crystal  case  functional  remark  gallium-71 quadrupolar coupling C_Q [MHz]
amorphous Ga-Zn oxide (Ga:Zn = 5:1)  Ga atom (bonded to 4 O; 3.68 Å from the defect) at an O vacancy (charge 0; the missing O was bonded to 3 Ga; nearest metals Ga at 1.5 Å, Ga at 1.7 Å, Ga at 2.4 Å, Ga at 3.1 Å and Ga at 3.4 Å)  LAK on r2SCAN geometries  such values missed their lab check; a learned potential made the glass  -20.1
a-GaZnO (Ga:Zn = 2:1)  Ga atom (bonded to 5 O; to 4 O without the defect; 2.43 Å from the defect) at interstitial H (charge -1; as a hydroxyl; nearest metals Ga at 2.4 Å, Zn at 2.7 Å, Ga at 2.8 Å, Ga at 3.0 Å and Ga at 3.0 Å)  HSE06 on r2SCAN geometries  such values missed their lab check; a learned potential made the glass; metals trap two of the electrons  16.0